Computed values

Within r2SCAN+SOC, orthorhombic Ag1 Cu1 Ir4 [Amm2] (+2.4% uniaxial strain parallel to [010]) is found to have a near-Fermi-level density of states (DOS, window half-width ≈ 0.2 eV) of 1.154 states/eV per atom.
tetragonal Al4 Co1 Pt1 Ru2 [P4mm] was studied in HSE03, where its near-Fermi-level density of states (DOS, window half-width ≈ 0.2 eV) equals 0.307 states/eV per atom.
hexagonal Au3 Co2 Ti3 [P-62m] (under 4 GPa) was studied in SCAN, where its near-Fermi-level density of states (DOS, window half-width ≈ 0.2 eV) equals 0.682 states/eV per atom.
tetragonal Co1 Cr8 [I4/mmm] (+1.2% uniaxial strain parallel to [100]) was studied in PBEsol, where its near-Fermi-level density of states (DOS, window half-width ≈ 0.2 eV) equals 0.991 states/eV per atom, its spin polarization near E_F equals 14.06 %, its largest on-site spin moment equals 1.313 Bohr magnetons, its E_strain equals 1.704 meV atom⁻¹ and its tension-positive uniaxial stress equals 4.082 GPa.